r2SCAN predicts that S_{Si}-F_{i} in Si (lowest-energy configuration for each charge state) has a lowest principal value of the elastic dipole (positive if it expands the crystal) (charge 0) of -0.7 eV, a middle principal value of the elastic dipole (positive if it expands the crystal) (charge 0) of 0.9 eV and a highest principal value of the elastic dipole (positive if it expands the crystal) (charge 0) of 17.2 eV.

r2SCAN gives F_{O}-H_{i} in baddeleyite-type HfO2 (lowest-energy configuration for each charge state) (remark: not checked against measurements) a lowest principal value of the elastic dipole (positive if it expands the crystal) (charge 0) of -2.5 eV, a middle principal value of the elastic dipole (positive if it expands the crystal) (charge 0) of 1.7 eV and a highest principal value of the elastic dipole (positive if it expands the crystal) (charge 0) of 5.7 eV.

r2SCAN gives O_{i} in β-Si3N4 (P63/m) (lowest-energy configuration for each charge state) (remark: the supercell may bias an open shell's anisotropy; not checked against measurements) a lowest principal value of the elastic dipole (positive if it expands the crystal) (charge +1, Fermi level at the valence band top) of 6.6 eV, a middle principal value of the elastic dipole (positive if it expands the crystal) (charge +1, Fermi level at the valence band top) of 15.4 eV and a highest principal value of the elastic dipole (positive if it expands the crystal) (charge +1, Fermi level at the valence band top) of 25.8 eV.

r2SCAN gives P_{C}-O_{i} in 4H-SiC (lowest-energy configuration for each charge state) (remark: not checked against measurements) a lowest principal value of the elastic dipole (positive if it expands the crystal) (charge -1, Fermi level at the valence band top) of 28.8 eV, a middle principal value of the elastic dipole (positive if it expands the crystal) (charge -1, Fermi level at the valence band top) of 30.2 eV and a highest principal value of the elastic dipole (positive if it expands the crystal) (charge -1, Fermi level at the valence band top) of 35.5 eV.

DD-r²SCAN gives Si_{Zr}-Vac_{O} in monoclinic ZrO2 (P21/c) (lowest-energy configuration for each charge state) (remark: not checked against measurements) a lowest principal value of the elastic dipole (positive if it expands the crystal) (charge +2, Fermi level at the valence band top) of -17.2 eV, a middle principal value of the elastic dipole (positive if it expands the crystal) (charge +2, Fermi level at the valence band top) of -6.9 eV and a highest principal value of the elastic dipole (positive if it expands the crystal) (charge +2, Fermi level at the valence band top) of 10.2 eV.

HSE06 predicts that Vac_{O}-Vac_{O} in HfZrO4 (Pc) (ordered phase of the alloy, minimum-energy defect configuration at each q) (remark: the pair may not be bound; not checked against measurements) has a lowest principal value of the elastic dipole (positive if it expands the crystal) (charge +4, Fermi level at the valence band top) of -6.2 eV, a middle principal value of the elastic dipole (positive if it expands the crystal) (charge +4, Fermi level at the valence band top) of -1.0 eV and a highest principal value of the elastic dipole (positive if it expands the crystal) (charge +4, Fermi level at the valence band top) of 6.1 eV.

HSE06 gives F on O's site next to a vacancy of O in α-Al2O3 (R-3c) (in its lowest form at each charge) (remark: the supercell may bias an open shell's anisotropy; not checked against measurements) a lowest principal value of the elastic dipole (positive if it expands the crystal) (charge 0) of -1.1 eV, a middle principal value of the elastic dipole (positive if it expands the crystal) (charge 0) of 3.7 eV and a highest principal value of the elastic dipole (positive if it expands the crystal) (charge 0) of 16.4 eV.

PBEsol gives Sb_{i} in AlN (lowest-energy structure on the migration pathway) (remark: depends on the cell's size; a rival form or path lies close; not checked against measurements) a lowest principal value of the elastic dipole (positive if it expands the crystal) (charge -1, Fermi level at the valence band top) of 29.0 eV, a middle principal value of the elastic dipole (positive if it expands the crystal) (charge -1, Fermi level at the valence band top) of 35.8 eV and a highest principal value of the elastic dipole (positive if it expands the crystal) (charge -1, Fermi level at the valence band top) of 42.9 eV.

DD-r²SCAN gives B_{As} in GaAs (lowest-energy configuration for each charge state) a lowest principal value of the elastic dipole (positive if it expands the crystal) (charge 0) of -16.7 eV, a middle principal value of the elastic dipole (positive if it expands the crystal) (charge 0) of -4.4 eV and a highest principal value of the elastic dipole (positive if it expands the crystal) (charge 0) of -4.4 eV.

DD-r²SCAN predicts that Ga on Si's site in α-quartz SiO2 (P3221) (in its lowest form at each charge) (remark: not checked against measurements) has a lowest principal value of the elastic dipole (positive if it expands the crystal) (charge -1, Fermi level at the valence band top) of 0.4 eV, a middle principal value of the elastic dipole (positive if it expands the crystal) (charge -1, Fermi level at the valence band top) of 1.2 eV and a highest principal value of the elastic dipole (positive if it expands the crystal) (charge -1, Fermi level at the valence band top) of 4.9 eV.

DD-r²SCAN gives O_{N} in sinoite (Si2N2O) (lowest-energy configuration for each charge state) (remark: not checked against measurements) a lowest principal value of the elastic dipole (positive if it expands the crystal) (charge -1, Fermi level at the valence band top) of -10.3 eV, a middle principal value of the elastic dipole (positive if it expands the crystal) (charge -1, Fermi level at the valence band top) of 2.6 eV and a highest principal value of the elastic dipole (positive if it expands the crystal) (charge -1, Fermi level at the valence band top) of 12.0 eV.

HSE06 gives interstitial Cu in beta-Ga2O3 (C2/m) (in the lowest form on its migration path) (remark: not checked against measurements) a lowest principal value of the elastic dipole (positive if it expands the crystal) (charge +1, Fermi level at the valence band top) of 9.1 eV, a middle principal value of the elastic dipole (positive if it expands the crystal) (charge +1, Fermi level at the valence band top) of 10.7 eV and a highest principal value of the elastic dipole (positive if it expands the crystal) (charge +1, Fermi level at the valence band top) of 16.5 eV.

DD-r²SCAN gives Li on Ga's site next to O on N's site in wurtzite GaN (P63mc) (in its lowest form at each charge) (remark: not checked against measurements) a lowest principal value of the elastic dipole (positive if it expands the crystal) (charge +1, Fermi level at the valence band top) of 0.5 eV, a middle principal value of the elastic dipole (positive if it expands the crystal) (charge +1, Fermi level at the valence band top) of 4.1 eV and a highest principal value of the elastic dipole (positive if it expands the crystal) (charge +1, Fermi level at the valence band top) of 8.3 eV.

DD-r²SCAN predicts that N_{i} in c-In2O3 (lowest-energy configuration for each charge state) (remark: not checked against measurements) has a lowest principal value of the elastic dipole (positive if it expands the crystal) (charge +3, Fermi level at the valence band top) of 16.8 eV, a middle principal value of the elastic dipole (positive if it expands the crystal) (charge +3, Fermi level at the valence band top) of 19.1 eV and a highest principal value of the elastic dipole (positive if it expands the crystal) (charge +3, Fermi level at the valence band top) of 21.2 eV.

DD-r²SCAN predicts that S on O's site in MgO (Fm-3m) (in its lowest form at each charge) (remark: the supercell may bias an open shell's anisotropy; not checked against measurements) has a lowest principal value of the elastic dipole (positive if it expands the crystal) (charge +1, Fermi level at the valence band top) of 12.7 eV, a middle principal value of the elastic dipole (positive if it expands the crystal) (charge +1, Fermi level at the valence band top) of 18.1 eV and a highest principal value of the elastic dipole (positive if it expands the crystal) (charge +1, Fermi level at the valence band top) of 22.9 eV.

HSE06 predicts that F_{O} in anatase (TiO2) (lowest-energy configuration for each charge state) (remark: not checked against measurements) has a lowest principal value of the elastic dipole (positive if it expands the crystal) (charge +1, Fermi level at the valence band top) of 2.3 eV, a middle principal value of the elastic dipole (positive if it expands the crystal) (charge +1, Fermi level at the valence band top) of 2.8 eV and a highest principal value of the elastic dipole (positive if it expands the crystal) (charge +1, Fermi level at the valence band top) of 3.0 eV.